{"formula": "ScOsO4", "sg": "P2/c", "xc": "r2SCAN meta-GGA", "density [g/cm³]": 7.28, "energy above competing phases [meV/atom]": 10, "cohesive energy [eV/atom]": 6.15}
{"formula": "TiNbNi2", "sg": "Pm", "xc": "r2SCAN meta-GGA", "density [g/cm³]": 7.89, "energy above competing phases [meV/atom]": 27, "cohesive energy [eV/atom]": 5.41, "states at Fermi level [per eV per atom]": 0.85}
{"formula": "Na2Cd12S15", "sg": "P1", "xc": "r2SCAN+rVV10", "density [g/cm³]": 4.41, "energy above competing phases [meV/atom]": 31, "cohesive energy [eV/atom]": 2.99}
{"formula": "Ge2N", "sg": "P-3", "xc": "r2SCAN meta-GGA", "density [g/cm³]": 5.18, "energy above competing phases [meV/atom]": 158, "cohesive energy [eV/atom]": 4.12, "states at Fermi level [per eV per atom]": 0.01}
{"formula": "MgAl2GeO6", "sg": "P21/c", "xc": "r2SCAN meta-GGA", "density [g/cm³]": 4.08, "energy above competing phases [meV/atom]": 20, "cohesive energy [eV/atom]": 5.79}
{"formula": "Mn3WO6", "sg": "Ia-3", "xc": "r2SCAN+U", "density [g/cm³]": 6.22, "energy above competing phases [meV/atom]": 32}
{"formula": "Ga5C", "sg": "P2/m", "xc": "r2SCAN meta-GGA", "density [g/cm³]": 5.30, "energy above competing phases [meV/atom]": 66, "cohesive energy [eV/atom]": 3.57, "states at Fermi level [per eV per atom]": 0.24}
{"formula": "KCu4AsTe", "sg": "R3m", "xc": "HSE06+D3", "density [g/cm³]": 6.48, "energy above competing phases [meV/atom]": 62}
{"formula": "AlHfVO6", "sg": "P21/c", "xc": "r2SCAN meta-GGA", "density [g/cm³]": 6.68, "energy above competing phases [meV/atom]": 81, "cohesive energy [eV/atom]": 6.61}
{"formula": "SrScO2", "sg": "C2/m", "xc": "r2SCAN meta-GGA", "density [g/cm³]": 3.69, "cohesive energy [eV/atom]": 6.03, "states at Fermi level [per eV per atom]": 0.071}
{"formula": "Mo3S7", "sg": "P-1", "xc": "r2SCAN+rVV10", "density [g/cm³]": 4.44, "energy above competing phases [meV/atom]": 10, "cohesive energy [eV/atom]": 4.84}
{"formula": "RaAg2Au4", "sg": "I4/mmm", "xc": "r2SCAN meta-GGA", "density [g/cm³]": 13.37, "energy above competing phases [meV/atom]": 65, "cohesive energy [eV/atom]": 3.29, "states at Fermi level [per eV per atom]": 0.36}